Task: estimate the DFT-HSE06 result for an O vacancy with 2 H atoms added near the interface between orthorhombic Hf0.5Zr0.5O2(100) and amorphous SiO2 (1.9 Å into the amorphous SiO2 from interface 1) (remark: one site in one model; the passivant doesn't stay bonded at the defect; the defect moves or rebonds away from this site; this method missed its lab check).
Answer: ε(+4/+2) − E_VBM (orthorhombic Hf0.5Zr0.5O2) 1.91 eV

Q: What does DFT-HSE06 give for an O vacancy near the interface of orthorhombic Hf0.5Zr0.5O2(100) on amorphous Al2O3 (5.1 Å into the amorphous Al2O3 from interface 2, at a site bonded to 3 Al) (remark: one site in one model; a metastable level; a lower structure may be missing; this method missed its lab check)?
A: The ε(+2/+1) − E_VBM (orthorhombic Hf0.5Zr0.5O2) is 3.42 eV, the (+2/+1) defect level below EC of o-Hf0.5Zr0.5O2 is 2.15 eV, the (+2/+1) charge transition level above the VBM of amorphous Al2O3 is 3.13 eV and the depth of the (+2/+1) defect level below the conduction band edge of amorphous Al2O3 is 2.31 eV.